First-principles data

| Formula | Symmetry | System | Theory | Remark | Result |
|---|---|---|---|---|---|
| strontium hafnium antimonide SrHfSb6 | Cm, monoclinic | - | r2SCAN | - | density of states within about 0.2 eV of the Fermi level 0.427 states/eV per atom |
| palladium antimonide PdSb4 | Ccce, orthorhombic | - | r²SCAN+rVV10 | - | density of states within about 0.2 eV of the Fermi level 0.591 states/eV per atom |
| hcp Ta | P63/mmc, hexagonal | - | AM05 | - | density of states within about 0.2 eV of the Fermi level 1.218 states/eV per atom |
| Rb2Sn2H5Br | P4/mmm, tetragonal | on the lattice of Rb2Pb2H5Br | r2SCAN | doubtful | density of states within about 0.2 eV of the Fermi level 0.051 states/eV per atom |
| intermetallic Ni3CuAl4 | R-3m, rhombohedral | -1% biaxial strain in the (0001) plane | r2SCAN | - | density of states within about 0.2 eV of the Fermi level 0.322 states/eV per atom |
| LiMo3Se6 | P-3m1 | - | r²SCAN+rVV10 | - | density of states within about 0.2 eV of the Fermi level 0.537 states/eV per atom |
| Ti3P2Te3 | P-62m | - | WC | doubtful | density of states within about 0.2 eV of the Fermi level 0.505 states/eV per atom |
| hafnium platinum telluride HfPtTe4 | P2/m, monoclinic | on the lattice of MoPtTe4 | LDA | - | density of states within about 0.2 eV of the Fermi level 0.429 states/eV per atom |
| zirconium aluminum carbide ZrAlC2 | P4/mmm, tetragonal | - | PBEsol | - | density of states within about 0.2 eV of the Fermi level 0.608 states/eV per atom; mean Fermi velocity 4.449 10⁵ m/s |
| Sc3InB | Pm-3m | on the lattice of Sc3InN | PBEsol | - | density of states within about 0.2 eV of the Fermi level 0.930 states/eV per atom; shear modulus (Hill average) 69.38 GPa; Young's modulus (Hill average) 177.4 GPa; elastic constant C11 226.6 GPa; elastic constant C12 87.06 GPa; elastic constant C44 69.14 GPa |
| vanadium tin telluride VSnTe4 | P2/m, monoclinic | on the lattice of VPtTe4 | PBE | doubtful: the run may have ended in a false, metastable or unconverged electronic or spin state | density of states within about 0.2 eV of the Fermi level 0.703 states/eV per atom; largest spin moment on one atom 0.000 μB |
| lead rhodium oxide Pb2Rh2O5 | P4/mmm, tetragonal | - | SCAN | - | density of states within about 0.2 eV of the Fermi level 0.468 states/eV per atom; spin polarisation near the Fermi level -70.07 %; largest spin moment on one atom 0.942 μB |